Simulation summary

* molecularly adsorbed ethylbenzene layer on molybdenum (111), 1.55 nm² cell, PhEt: ethylbenzene: rev-vdW-DF2 work function at an adsorbate density of 0.6 nm⁻² 3.71 eV, layer-averaged Bader charge of the adsorbates at a surface density of 0.6 nm⁻² -1.11 e, work function at an adsorbate density of 1.9 nm⁻² 3.27 eV, layer-averaged Bader charge of the adsorbates at a surface density of 1.9 nm⁻² -1.24 e, work function at an adsorbate density of 2.6 nm⁻² 3.24 eV, layer-averaged Bader charge of the adsorbates at a surface density of 2.6 nm⁻² -1.00 e
* gaseous FeBr2(CO)2, name: dibromodicarbonyliron: ωB97X-D3(BJ) r(Fe-Br) (center to ligand) 2.321 angstrom, r(Fe-C) (center to ligand) 2.146 angstrom, Br-Fe-Br bond angle 142 °, smallest ∠(Br–Fe–C) 102 °, maximum Br-Fe-C angle 103 °, C-Fe-C bond angle 100 °
* OH-terminated amorphous SiO2 (4.1 OH nm⁻²), reaction O-H* + Ru(EtCp)(dmpd) → O-Ru(EtCp)* + Hdmpd (Ru(EtCp)(dmpd) = (2,4-dimethylpentadienyl)(ethylcyclopentadienyl)ruthenium) at a full inhibitor layer of (dimethylamino)trimethylsilane (bound by SiMe3(NMe2) + H* → SiC3H9* + C2H7N; 2.8 per nm²), cell footprint 1.45 nm², gas pressure set to 10 Pa: transition-state theory on HSE06-D3(BJ)//r²SCAN+rVV10 (remark: not checked against measurements; from a constrained structure, not a true saddle; one patch of a glass that a learned potential made; the slab has a lower form; with estimated vibrations) Arrhenius activation energy referenced to the adsorbed state at 250 °C 2.89 eV, decadic logarithm of the rate coefficient in s⁻¹ for reaction out of the adsorbed state at 250 °C -14.5, log10 of the reverse rate constant in s⁻¹ at 250 °C 8.1, log10 of the reaction probability per impingement at T = 250 °C -28.6
* unsupported 5-cation-layer ZrO2 (-111) slab cleaved from the monoclinic P21/c phase, pristine surfaces, ε_biaxial = +3%: r²SCAN+rVV10 (remark: not checked against measurements) average cation Bader charge in cation layer 1 from the surface (averaged over both surfaces) 2.64 e, average cation Bader charge in cation layer 2 from the surface (averaged over both surfaces) 2.68 e, average cation Bader charge in cation layer 3 from the surface (averaged over both surfaces) 2.68 e
* wurtzite ZnO (space group P63mc), As on O's site, charge +1, spin 1, about C1 symmetry, nucleus: O with 4 Zn at 1.92 to 1.99 Å, 3.31 Å from the atom with the most spin: PBEsol on HSE06 geometries ¹⁷O isotropic hyperfine coupling constant -6.16 MHz, axial component of the ¹⁷O hyperfine tensor, (A∥ − A_iso)/2 -4.36 MHz, CQ(¹⁷O) -1.03 MHz, Voronoi atomic spin population ρ 0.053 electrons
* InN (space group P63mc), I1 stacking fault on (0001), with 10×10²⁰ free electrons per cm³: DFT-r2SCAN expansion normal to the fault plane 0.017 angstrom
* the reaction cyclo[C(CHC)CCHCHCCH(O)]* → CCHCHCC(CHC)CHO* on Ru(10-15): optB88-vdW//rev-vdW-DF2 (remark: not checked against measurements) reaction energy E_rxn, non-interacting separate adsorbates -0.57 eV
* Cu in place of one Si atom 6.1 Å below the Si-terminated CoSi2(111) surface: rev-vdW-DF2 (remark: this method missed its lab check on pure metals; the thin clean slab is slightly more stable with its upper planes slid) Cu-for-Si substitution energy vs. solid copper and silicon 1.23 eV
* Al5Mo intermetallic (space group R-3c, no. 167), Cl substituting for Al in an off-center position, Wyckoff position 18e (Al): LAK + defect scattering theory (remark: not checked against measurements) average residual resistivity per at.% over crystal directions, dilute limit 23.9 μΩ cm per at.%
* surface reaction Ta(NH)I2(ads) → Ta(HI)NI(ads) on N-terminated ε-TaN(10-11): harmonic transition-state theory on RPBE//rev-vdW-DF2 log10 kf(200 °C) in s⁻¹ -12.7, log10 kf(300 °C) in s⁻¹ -8.1, log10 kf(400 °C) in s⁻¹ -4.8, log10 kb(300 °C) in s⁻¹, backward reaction 7.4
* the reaction SiI3CH2CHCH2* → CH2CHCH2* + SiI3* on Co/Si-terminated CoSi(100): RPBE//rev-vdW-DF2 (remark: not checked against measurements) reaction energy E_rxn, non-interacting separate adsorbates -1.21 eV
* amorphous mixed oxide of indium, gallium and zinc in the atomic proportions 5:1:6, O atom (bonded to 3 In; to 4 In without the defect; 2.91 Å from the defect) at an O vacancy holding one H (charge -1; as H on metal; the missing O was bonded to 1 In, 1 Ga and 1 Zn; nearest metals Ga at 1.8 Å, Zn at 2.1 Å, In at 2.7 Å, In at 3.0 Å and Zn at 3.0 Å): HSE06 on r²SCAN geometries (remark: such values missed their lab check; a learned potential made the glass; it may ionize in a larger cell; metals trap two of the electrons, and in HSE06 such forms are almost never as stable as charge +1; includes a lasting rearrangement of the glass) C_Q(¹⁷O) 3.53 MHz